{"formula": "Fe5Ge2B", "sg": "I4/mcm", "case": "(110)-oriented surface", "xc": "DFT-r2SCAN", "surface energy [J/m2]": 1.34}
{"formula": "SmThN2", "sg": "R-3m", "xc": "r2SCAN+rVV10", "density [g/cm³]": 10.21, "energy above competing phases [meV/atom]": 5, "states at Fermi level [per eV per atom]": 0.28}